{"formula": "double perovskite Ba2LuNbO6", "xc": "r²SCAN", "density [g/cm3]": 7.19, "formation energy with respect to competing phases [meV per atom]": -85, "E_coh per atom [eV/atom]": 6.60}
{"formula": "PdIn2Te3", "sg": "R-3m, No. 166", "xc": "r²SCAN", "formation energy [eV/atom]": -0.31}
{"formula": "KH2ClF6", "sg": "C2/m, No. 12", "xc": "HSE06", "remark": "without LO-TO splitting", "top zone-centre optical mode [cm⁻¹]": 3629}
{"formula": "Ac3O4Br", "sg": "Cm, No. 8", "xc": "r2SCAN, of the electrons alone, at long wavelengths", "refractive index": 1.965, "birefringence Δn": 0.058}
{"formula": "AgSbTe2", "sg": "Fd-3m, No. 227", "xc": "r2SCAN+rVV10", "density [g/cm3]": 7.25, "formation energy with respect to competing phases [meV per atom]": 9, "E_coh per atom [eV/atom]": 2.84, "total density of states (TDOS) at E_F [per eV per atom]": 0.21, "observed": "AgSbTe2 (Fm-3m): density = 7.12 g/cm³ (composition may be Ag19Sb29Te52)"}
{"formula": "AgHgGaSe3", "sg": "C2221, No. 20", "xc": "r²SCAN", "formation energy [eV/atom]": -0.45}
{"formula": "LiMg4GaP4", "sg": "C2/m, No. 12", "case": "gap: HSE06, wavelength: 589, thickness: 500", "xc": "r2SCAN with independent particles and HSE06's gap", "polarization anisotropy of the absorption onset [eV]": 0.65, "optical absorption coefficient α at 589 nm [per μm]": 0.87, "photovoltaic efficiency limit for an absorber thickness of 500 nm [%]": 15.2, "ε_∞ (IPA)": 8.10}
{"formula": "SrSn2F6", "sg": "P1", "xc": "a learned potential, on a structure that the potential relaxed and DFT didn't", "volume after relaxation with a machine-learning interatomic potential instead of DFT [A^3/atom]": 16.77, "energy of formation ΔE_f from a machine-learned interatomic potential at the geometry optimized with that potential rather than DFT [eV/atom]": -3.005, "machine-learned force field energy above the hull of competing phases (MLFF-optimised geometry, not optimised by DFT) [meV per atom]": 8}
{"formula": "SrGeN2", "sg": "I-42d", "xc": "r²SCAN", "formation energy [eV/atom]": -0.71}
{"formula": "Mg3BN3", "sg": "P-6m2", "xc": "r2SCAN+rVV10", "formation energy [eV/atom]": -1.06}
{"formula": "LiAs3O4Cl2", "sg": "P1, No. 1", "xc": "r2SCAN+rVV10", "density [g/cm3]": 3.80, "E_coh per atom [eV/atom]": 3.87}
{"formula": "BaTeI", "sg": "C2/m", "case": "gap: HSE06, wavelength: 589, thickness: 500", "xc": "r2SCAN with independent particles and HSE06's gap", "polarization anisotropy of the absorption onset [eV]": 1.37, "optical absorption coefficient α at 589 nm [per μm]": 47.15, "photovoltaic efficiency limit for an absorber thickness of 500 nm [%]": 30.1, "ε_∞ (IPA)": 7.59}
{"formula": "LuCu2Ga", "sg": "Fm-3m, No. 225", "xc": "a learned potential, quasi-harmonic to first order, on a structure that the potential relaxed and DFT didn't", "MLIP-predicted CLTE at T = 300 K, averaged over the three axes [ppm/K]": 16.8, "MLIP-predicted mean CLTE, 300 K to 1000 K [ppm/K]": 17.1, "average Grüneisen parameter at 300 K from a machine-learning potential": 2.07, "thermal pressure coefficient at 300 K from a machine-learning potential [MPa/K]": 5.29, "a-axis CTE at 300 K (MLIP) [ppm/K]": 16.8, "linear thermal expansion coefficient along the b axis at 300 K from a machine-learned potential [ppm/K]": 16.8}
{"formula": "K2PoI6", "sg": "Fm-3m, No. 225", "xc": "r2SCAN+rVV10", "computed Kane energy E_P of the lowest direct interband transition [eV]": 3.68, "computed optical absorption edge minus bandgap [eV]": 0.38}
{"formula": "LiCdBO3", "sg": "P-6", "xc": "HSE06", "computed electronic band gap [eV]": 3.93}
{"formula": "Cs2SiI6", "sg": "Fm-3m", "xc": "r2SCAN+rVV10", "density [g/cm3]": 4.78, "formation energy with respect to competing phases [meV per atom]": 56, "E_coh per atom [eV/atom]": 2.64}
{"formula": "CsCuO2", "sg": "Cmcm, No. 63", "xc": "HSE06", "computed lowest direct bandgap [eV]": 3.29}
{"formula": "ZrNbGa", "sg": "I4/mmm", "case": "element: Nb", "xc": "a learned potential, harmonic, on a structure that the potential relaxed and DFT didn't", "MLIP-predicted lowest ω_opt(Γ) (< 0 if imaginary) [cm⁻¹]": 98, "ML-potential frequency of the top Gamma-point phonon excluding the LO shift [cm⁻¹]": 266, "MLIP-predicted frequency of the softest cell-doubling mode (negative for an unstable mode) [cm⁻¹]": -49, "MLIP minimum phonon frequency ω_min (negative if imaginary, otherwise 0) [cm⁻¹]": -49, "phonon ω_max (MLIP) [cm⁻¹]": 272}
{"formula": "CaBe2As2", "sg": "P-3m1, No. 164", "xc": "HSE06+D3", "ε(0)": 13.3}
{"formula": "YRu2P2", "sg": "I4/mmm, No. 139", "xc": "r²SCAN", "formation energy [eV/atom]": -1.13}
{"formula": "KNiSe2", "sg": "R-3m, No. 166", "xc": "r²SCAN", "computed electronic band gap [eV]": 0.00}
{"formula": "Nd2Zn3P4", "sg": "P63/mmc, No. 194", "xc": "r2SCANh", "remark": "4f moments left out", "net magnetization [μB per atom]": 0.00}
{"formula": "Na2Sr2Hg", "sg": "P4/mmm, No. 123", "xc": "r2SCAN, from the optical spectrum", "plasma frequency of the conduction electrons [eV]": 3.34}
{"formula": "RbBS8", "sg": "C2", "xc": "r2SCAN+rVV10", "density [g/cm3]": 2.39, "formation energy with respect to competing phases [meV per atom]": 45, "E_coh per atom [eV/atom]": 3.56}
{"formula": "SrYB4", "sg": "P6/mmm, No. 191", "xc": "r²SCAN", "formation energy [eV/atom]": -0.26}
{"formula": "Li2BaCdAs2", "sg": "P3m1, No. 156", "xc": "r²SCAN", "density [g/cm3]": 4.99, "E_coh per atom [eV/atom]": 2.93}
{"formula": "Ca2P2S6", "sg": "P21/c, No. 14", "xc": "r²SCAN", "volume per atom [A^3/atom]": 22.2}
{"formula": "Li5Ir2PdPt2", "sg": "P-6m2, No. 187", "xc": "r2SCAN+rVV10, from the Fermi surface", "⟨ω_p⟩ [eV]": 6.71}
{"formula": "BaCu2Sb2", "sg": "I4/mmm, No. 139", "xc": "r2SCAN+rVV10", "net magnetization [μB per atom]": 0.00}
{"formula": "Li2ZnTeSe", "sg": "R3m, No. 160", "xc": "r²SCAN", "formation energy [eV/atom]": -1.06}
{"formula": "GaAl(BO3)2", "sg": "R-3, No. 148", "xc": "r²SCAN", "net magnetization [μB per atom]": 0.00}
{"formula": "LiCaFeAs2", "sg": "P2/m", "xc": "r²SCAN", "volume per atom [A^3/atom]": 20.5}